According to r2SCAN+rVV10, an unsupported (001) nanosheet comprising 6 cationic layers of orthorhombic Pca21-Hf$_{0.5}$Zr$_{0.5}$O$_2$ (polar axis c, Hf and Zr in alternate planes, with 1 × (F⁻ added on the positive face and O replaced by F on the negative face) per 26 Å² cell) (remark: not checked against measurements) has an in-plane surface stress τ in the direction of the 5.04 Å cell vector (positive in tension) of 1.80 N/m, a surface stress perpendicular to the 5.04 Å cell edge (tensile positive) of -0.47 N/m and an absolute off-diagonal component of the surface stress tensor, with one axis along the 5.04 Å cell edge of 2.15 N/m.

At the r2SCAN+rVV10 level, a free-standing (100) film of 6 cation layers cut from cubic (Fm-3m) HfO2 (bare, held to its symmetry) (remark: not checked against measurements; keeps its phase only while its symmetry is held) shows an in-plane surface stress τ in the direction of the 5.04 Å cell vector (positive in tension) of -7.25 N/m, a surface stress perpendicular to the 5.04 Å cell edge (tensile positive) of -1.03 N/m and an absolute off-diagonal component of the surface stress tensor, with one axis along the 5.04 Å cell edge of 0.00 N/m.